DFT results

Compound, Symmetry, Case, expt., Functional, Remark, ω_max(Γ) [cm⁻¹]
rhombohedral AgSbF6 (silver hexafluoroantimonate), "R-3, rhombohedral", -, -, GGA-PBEsol, without LO-TO splitting, 593
L12 TiPt3, Pm-3m, -, -, r²SCAN, without LO-TO splitting, 171
trigonal HgMg2S4Zn, "P3m1, trigonal", at p = 2 GPa, -, r²SCAN, without LO-TO splitting, 400
Ca3Ag2Zn2P4, P-3m1, -, -, GGA-PBEsol, without LO-TO splitting, 311
orthorhombic Nb2O5 (niobium pentoxide), "Pmmn, orthorhombic", -, "Nb2O5 (H, P2/m): highest zone-centre phonon = 995 cm⁻¹ (298 K)", r2SCAN+D3(BJ), without LO-TO splitting, 985
Pb2ZrTiO6, Cm, -1.5% biaxial strain in the (010) plane, -, HISS, without LO-TO splitting, 784
tetragonal As2HfSi2Zr, "P4mm, tetragonal", -, -, GGA-PBEsol, without LO-TO splitting, 329
orthorhombic CrRh2, "Immm, orthorhombic", -, -, HSE, not the ground state; doubtful; without LO-TO splitting, 250